Calculated properties

crystal & symmetry & system & functional & remark & result \\
\hline
F-covered monoclinic HfO$_{2}$(-111), 18.3 F atoms/nm² & - & reaction Hf(hfac)2* + 2 F* → Hf vacancy + HfF2(hfac)2(g) at a top Hf atom (originally bonded to 6 F; already out on the surface, 6.3 Å from its lattice site), surface: rebuilt, cell area: 1.31 nm² & rev-vdW-DF2//r2SCAN+rVV10 & not checked against measurements; crowded by its periodic images; the surface has many rebuilt forms, and lower ones may exist; the surface is metastable, as it has a lower form & desorption energy of the etch product 2.61 eV \\
solid Cr(C5H7O3)3 (C5H7O3 has SMILES COC(=O)C=C(C)[O-]) & - & molecular crystal, space group P-1, 2 formula units per primitive cell, hypothetical packing copied from the Al analogue & rev-vdW-DF2 & - & density 1.461 g/cm³; lowest optical phonon wavenumber at Γ 26 cm-1 \\
short-circuited TiN(111)/Al$_{0.67}$Sc$_{0.33}$N(0001)/TiN(111) capacitor with a wurtzite film and Ti-terminated electrodes & - & d = 8 cation planes, chain-ordered alloy, rock-salt TiN strained to the film, ideal abrupt interfaces, one domain, W for the metal of the first electrode plane at the top interface, polarized toward the top interface & PBEsol on r2SCAN+rVV10 geometries & not checked against measurements; the electrode is strained by up to 5.6%; an electrode reconstructed & out-of-plane electric field in the film (negative if it opposes the polarization) 3.8 MV/cm \\
In-Ga-O in the amorphous phase (In:Ga at. ratio 3:1) & - & O atom (bonded to 4 In; 3.70 Å from the defect) at an O vacancy holding two H (charge +2; as one H on metal and a hydroxyl; the missing O was bonded to 4 In; nearest metals In at 2.2 Å, In at 2.2 Å, In at 2.2 Å, In at 2.7 Å and In at 3.8 Å) & r2SCAN meta-GGA & such values missed their lab check; a learned potential made the glass & quadrupole coupling C_Q of ¹⁷O 1.88 MHz; field-gradient asymmetry η 0.83 \\
hydroxylated α-cristobalite SiO$_{2}$(101) (single silanols, 4.9 OH/nm²) & - & band of the Si-O stretch of O bonded to Mo and Si (mixed with the Mo-O stretch of O bonded to Mo and Si; one mode per cell) at the reacting site after the step O-MoCl4* + H2O → O-MoCl3(OH)* + HCl (earlier: MoCl5 binds at O-H and loses Cl as HCl), in-plane cell area of 1.6 nm² & r2SCAN+rVV10 & not checked against measurements; the product may have lower forms & infrared intensity (per cell, field normal to the surface) 340 km/mol \\
crystalline Fe(C$_{6}$H$_{4}$NS)(C$_{5}$H$_{5}$) & - & molecular crystal, space group Pnma, Z = 4 & rev-vdW-DF2 & this method missed its lab check on differences between like compounds; probably too high, as the crystal has no thermal expansion or disorder & sublimation entropy at 298 K and 1 bar 209 J/(mol K) \\
reaction SiH3CH3* → CH3* + SiH3* on Si-terminated MnP-type RhSi(011) (axes b < a < c) precovered with 4.4 CH2CHCH2 per nm² & - & in-plane cell area 1.58 nm² & r2SCAN+rVV10//rev-vdW-DF2 & the same calculation in rev-vdW-DF2 missed its lab check on clean surfaces' barriers; the layer rearranges into a higher form than its reference, and a lower one may exist; the barrier may be too high, as the path starts above the reactants' lowest state & reverse activation barrier from the separately adsorbed products 4.64 eV \\
bilayer of GaSe-type GaInSe2 (Se-Ga-In-Se from the bottom) midway between AbbA BaaB and AbbA CbbC stacking & - & stacking notation starts at the bottom, capitals mark anions & HSE06-D3(BJ) on r2SCAN+rVV10 geometries & not checked against measurements; sensitive to the layer spacing, which this method didn't relax & energy relative to AbbA BaaB stacking 20.76 meV per unit cell \\
CuAu-I ordered InGaAs$_{2}$ & - & complex of substitutional Sn on the In site and interstitial H, In and Ga in alternate (001) planes (the real alloy is mostly random), charge 0, Cs symmetry, local vibrational mode: the highest of 3, mainly a stretch of Sn-H & r2SCAN meta-GGA & the neighbours' giving way would lower it by roughly 2% & anharmonic fundamental wavenumber (along this mode alone) 1389 cm-1; anharmonic first-overtone wavenumber 2733 cm-1; anharmonic fundamental wavenumber (with D in place of H) 995 cm-1; anharmonic H/D wavenumber ratio 1.396; anharmonic change of the wavenumber (from the harmonic one) -3.2 % \\
a parallel bilayer of GaSe-type AlS sliding from AbbA BccB to AbbA CaaC stacking & - & sites lettered from the bottom, anions in capitals & DFT-LDA & not checked against measurements & energy of a shear domain wall (Frenkel-Kontorova model) 0.635 eV/nm; energy of a tensile domain wall (Frenkel-Kontorova model) 1.039 eV/nm; width of a tensile domain wall (Frenkel-Kontorova model) 7.46 nm \\
β-Ga$_{2}$O$_{3}$ & No. 12 & complex of substitutional Ca on the Ga site and substitutional Fe on the Ga site, charge +1, spin 3/2, on the Ga site with 6 O at a mean 2.00 Å and the Ga site with 6 O at a mean 2.00 Å, about C1 symmetry, nucleus: O with 1 Fe at 1.91 Å and 3 Ga at 1.91 to 2.25 Å, 1.91 Å from the atom with the most spin & HSE06 hybrid DFT & the ground state is unsure & principal ¹⁷O hyperfine value (smallest in size) -6.84 MHz; principal ¹⁷O hyperfine value (middle in size) -8.25 MHz; principal ¹⁷O hyperfine value (largest in size) 9.67 MHz; core-polarization part of the isotropic ¹⁷O hyperfine coupling -4.23 MHz \\
tetragonal (P42/nmc) ZrO2 with Gd on 12.5% of the cation sites and compensating vacancies on 3.12% of the O sites & - & clamped to the polar phase's (001) plane at -2% biaxial strain, in its own lowest orientation, one quasi-random Zr28Gd4O62 cell & HSE06 on r2SCAN+rVV10 geometries & the same calculation in r2SCAN+rVV10 missed its lab check & energy relative to the monoclinic film -18.5 meV per formula unit \\